DFT results

| Formula | Space group | Case | Method | Remark | Result | lab value |
|---|---|---|---|---|---|---|
| monoclinic hafnium trisulfide | P21/m | Te_S (site 3 of 3), site fraction 1/24 | HSE06+D3(BJ) | - | calculated widest DOS gap near the Fermi level E_F 1.540 eV; calculated E_gap (HOMO-LUMO) 1.540 eV | undoped HfS3 (ZrSe3 type, P21/m): optical gap = 1.95 eV (diffuse reflectance spectroscopy) |
| fluorite-type cobalt disilicide | Fm-3m | Ti_Si, site fraction 1/16 | r²SCAN | - | a 5.349 Å; average distance from the impurity site to the 4 nearest atoms 2.346 Å; relative variation of the volume per atom 1.919 % | - |
| tetragonal Sn4ZnRu | I4/mcm | - | r²SCAN | doubtful | N(E) within ~0.4 eV of E_F 0.272 states/eV per atom | - |
| orthorhombic In4GeS3 | Pmmn | (001) facet, 8.5-Å-thick slab | optPBE-vdW | doubtful: it includes the strain energy of another functional's geometry | surface formation energy 0.3 J/m² | - |
| monoclinic AlPt5 | C2/m | Zn_Pt (site 2 of 3), site fraction 1/30 | PET-MAD-S 1.6 (machine-learned potential) | - | ΔE_sub -0.8 eV | - |
| monoclinic Co4ScY3Mg6 | Cm | - | SevenNet-l3i5 (machine-learned potential) | - | formation enthalpy -0.2 eV/atom | - |
| monoclinic H4MnO2Br2 | C2/m | neutral V_Br, 36-atom supercell, elemental reference states | GGA-PBEsol | not the ground state | energy of formation 3.2 eV | - |
| orthorhombic Zn3Au2 | Fdd2 | (100) facet, 4.6-Å-thick slab | GGA-PBEsol | - | calculated E_gap 0.0 eV | - |
| orthorhombic GaMgNO | Pca21 | (100) facet, 8.4-Å-thick slab | HSE | - | surface formation energy 1.6 J/m² | - |
| cadmium(II) iodide | - | neutral V_Cd in a sheet, 36 atoms/cell | r²SCAN | - | total magnetic moment per cell 2 Bohr magnetons; maximum atom-resolved spin moment 0.174 Bohr magnetons | - |
| AcFBrI | - | neutral I_Br in a sheet, 36 atoms/cell | r²SCAN | doubtful | E_vac − E_CBM 2.8 eV | - |
| RbGaP | C2/m | (010) surface, 4.0 Å film | r²SCAN | - | calculated lowest direct bandgap 0.841 eV | - |